| compound | case | functional | remark | result |
|---|---|---|---|---|
| the reaction CH3CNHCH3* → CH3CNHCH2* + H* on Ru(0001) | - | r2SCAN+rVV10//rev-vdW-DF2 | the same calculation in rev-vdW-DF2 missed its lab check | activation energy from the adsorbed reactant 0.77 eV |
| reaction Rh(cod)(Cp)* → Rh(cyclo[CH2CH2CHCHCH2CHCHCH])(Cp)* + H* on Rh(211) | cod: 1,5-cyclooctadiene | r2SCAN+rVV10//rev-vdW-DF2 | the same calculation in rev-vdW-DF2 missed its lab check; the slab's lower magnetic state isn't used | activation energy from the adsorbed reactant 0.44 eV; TS energy vs. gas-phase reactant -3.32 eV |
| RhF3* → RhF2* + F* on Al/Rh-terminated RhAl(110) | - | rev-vdW-DF2 | this method missed its lab check | activation energy from the adsorbed reactant 0.51 eV |
| the reaction CH3C(CH2)NC(CH3)NCCH3* → CH3CNC(CH3)NC(CH2)CH2* + H* on Ni-terminated δ-Ni2Si(100) (axes b < a < c) | - | rev-vdW-DF2 | this method missed its lab check | activation energy from the adsorbed reactant 0.91 eV |
| reaction Mo(PhEt)* → Mo* + PhEt* on Mo(110) | PhEt: ethylbenzene | r2SCAN+rVV10//rev-vdW-DF2 | the same calculation in rev-vdW-DF2 missed its lab check | activation energy from the adsorbed reactant 0.51 eV |
| TiSi2(131) surface step SiBr2Cl2(ad) → SiBr2Cl(ad) + Cl(ad) (Strukturbericht C54, Si/Ti-terminated, cell edges a < b < c) | - | RPBE//rev-vdW-DF2 | it probably has a faster way to split; the reactant is unbound in this method, so this means little | activation energy from the adsorbed reactant 0.05 eV |
| the reaction Ir(CH2CHCH2)2* → Ir(CH2CHCH2)(CH2CCH2)* + H* on Ir(211) | - | optB88-vdW//rev-vdW-DF2 | the same calculation in rev-vdW-DF2 missed its lab check | activation energy from the adsorbed reactant 0.66 eV |
| the reaction CHC* → C2* + H* on Si-terminated ZrSi2(021) (axes c < a < b) | - | rev-vdW-DF2 | this method missed its lab check | activation energy from the adsorbed reactant 1.24 eV |